The band of the bend of CH bonded to two C and Ru (mixed with the C-C stretch of CH bonded to two C and Ru; the 3rd highest in wavenumber of 6 such; 2 modes per cell) at the reacting site after the step RuCp2 → Ru(C5H5)* + C5H5* on bare Ta(110) (1.2 nm² cell) was studied in rev-vdW-DF2 (remark: such values missed their lab check in r2SCAN+rVV10; the product may have lower forms), where its harmonic wavenumber (intensity-weighted mean) equals 1039 cm-1. Within r²SCAN+rVV10, the band of the O-H stretch of hydrogen-bonded OH bonded to two Al (the lower in wavenumber of 2 such; one mode per cell) at the reacting site after the step O-H* + MoOCl4 → O-MoOCl3* + HCl on hydroxylated α-Al2O3(0001), with 15.3 bridging OH per nm² (1.4 nm² cell) (remark: such values missed their lab check in r2SCAN+rVV10; the product may have lower forms) is found to have a harmonic wavenumber of 3588 cm-1 and a harmonic wavenumber with D in place of H of 2612 cm-1. The band of the bend of OH bonded to Si (one mode per cell) at the reacting site before the step O-H* + (O)2HfCl2* → (O)3HfCl* + HCl (earlier: HfCl4 binds at O-H and loses Cl as HCl, then the grafted group loses Cl as HCl to another O-H) on amorphous SiO2 with 4.1 OH per nm² (1.5 nm² cell) was studied in r²SCAN+rVV10 (remark: such values missed their lab check in r2SCAN+rVV10; one small patch, and a learned potential made the glass), where its harmonic wavenumber equals 898 cm-1. Within PBEsol, a fluorine dopant on a sulfur site complexed with a nitrogen dopant on a sulfur site (FS–NS) in 2H-MoS2 (2H polytype, at the measured lattice, charge 0, C3v symmetry, local vibrational mode: the 3rd highest of 3, mostly of atoms other than the defect's N and F, in a phonon gap) (remark: its lab check passed, but had no case like this) is found to have a harmonic wavenumber of 249 cm-1.